Simulation summary

Formula & Symmetry & Case & Theory & Remark & Surface energy per unit area [J m⁻²] \\
\hline
W2Ti & I4/mmm, #139 & (001) surface plane, 9.5 Å thick & EAM (force field) & - & 3.4 \\
MnN & I4/m, #87 & (110) surface plane, 5.3 Å thick & DFT-r2SCAN & - & 0.9 \\
Sr2SbSnP & P21/m & (010) surface, 4.4 Å film & optB88-vdW & doubtful: it includes the strain energy of another functional's geometry & 0.6 \\
YCa3 & P4/nmm, #129 & (001) surface plane, 21.5 Å thick & SevenNet-l3i5 (machine-learned potential) & - & 0.3 \\
SnNiO3 & R-3, #148 & (10-11) surface plane, 8.6 Å thick & DFT-r2SCAN & - & 1.7 \\
Bi2Sn2Ca & Cmcm, #63 & (001) surface plane, 4.6 Å thick & DFT-HSE06 & doubtful: it includes the strain energy of another functional's geometry & 0.3 \\
GaZnAu4Sc2 & R-3m, #166 & (11-20) surface plane, 9.2 Å thick & PET-OMat-S (machine-learned potential) & - & 0.9 \\
InAl3PAs3 & P3m1 & (11-20) surface, 10.1 Å film & DFT-HSE06 & - & 0.6 \\